DFT results

[transition-state theory on r²SCAN+rVV10] methylated a-SiO2 slab modeling SiOCH, bearing 2.8 Si-CH3 groups and 1.4 OH groups per nm², reaction [C4H9O3P]H* + Ru(EtCp)(dmpd) → [C4H9O3P]Ru(EtCp)* + Hdmpd (Ru(EtCp)(dmpd) = (2,4-dimethylpentadienyl)(ethylcyclopentadienyl)ruthenium) at a full inhibitor layer of butylphosphonic acid (bound by BuPO3H2 + OH* → PC4H10O3* + H2O; 0.7 per nm²), 1.45 nm² cell, gas at 10 Pa (remark: not checked against measurements; from a constrained structure, not a true saddle; one patch of a glass that a learned potential made; the slab may have a lower form; the top may be a constrained point on the way into the layer; with estimated vibrations): log10(net TOF / s⁻¹) at 150 °C, without competing reactions = -11.7, log10(net TOF / s⁻¹) at 250 °C, without competing reactions = -9.7, log10(net TOF / s⁻¹) at 350 °C, without competing reactions = -8.4